First-principles data

GGA-PBEsol run on AlNiRuTi in #216 finished: incompressibility = 203 GPa
r²SCAN run on PbClBr in #129 finished: lowest Γ-point phonon frequency excluding acoustic modes (imaginary reported as negative) = 21.59 cm⁻¹